formula & case & functional & remark & C 1s core-electron binding energy shift (ΔCEBE) relative to C bound to 2 O and C in an isolated CF₃COOH molecule [eV] & core-hole screening contribution to the C 1s binding energy shift with respect to C bound to 2 O and another C in gaseous CF₃COOH [eV] \\
\hline
HfO₂(1̄11) (monoclinic, fluorinated, F coverage 18.3 nm⁻²) & C atom (bonded to 2 O and C) of intact adsorbed CF3COOH, θ = 0.76 nm⁻² & r2SCAN ΔSCF on r2SCAN+rVV10 geometries & not checked against measurements; the surface is metastable, as it has a lower form; a bond of the surface opens; less sure, as electrons probably drifted into a level that the hole pulls down & 0.32 & -1.52 \\